Q: What does optB88-vdW//r²SCAN+rVV10 give for NH3 adsorbed on a full inhibitor layer of aniline (bound by aniline → C6H6N* + ½ H2; 2.0 per nm²) on clean tungsten (110) surface (1.48 nm² supercell) (remark: r2SCAN+rVV10 missed its lab check on layers' densities and losses; the reference surface relaxed to a lower form)?
A: The molecular adsorption energy (negative if bound) is -0.70 eV.

Q: What does r²SCAN+rVV10//rev-vdW-DF2 give for CNH2* → NH2* + C* on Ru(10-15) (remark: not checked against measurements)?
A: The reaction energy (each species adsorbed separately) is -0.71 eV.

Q: What does rev-vdW-DF2 give for the bond scission of adsorbed CH3C(CH2)CH2 that gives CH3C(CH)CH2* and H* on molybdenum (110)?
A: The C-H distance in the transition state (breaking bond) is 1.74 Å, the magnitude of the transition state's imaginary frequency (rigid slab) is 844 cm-1, the net Bader charge on the adsorbate in the transition state is -1.11 e and the zero-point correction to the forward barrier is -0.15 eV.

Task: estimate the LAK on r²SCAN geometries result for a Zn atom (bonded to 3 O and 1 H; to 4 O without the defect; 1.65 Å from the defect) at interstitial H (charge -1; as H on metal; nearest metals Zn at 1.6 Å, Zn at 1.6 Å, In at 2.7 Å, Zn at 3.1 Å and Zn at 3.2 Å) in amorphous In-Ga-Zn oxide (In:Ga:Zn = 1:3:6) (remark: such values missed their lab check; a learned potential made the glass; usually not the lowest form at this charge; includes a lasting rearrangement of the glass).
Answer: quadrupole coupling C_Q of ⁶⁷Zn -12.8 MHz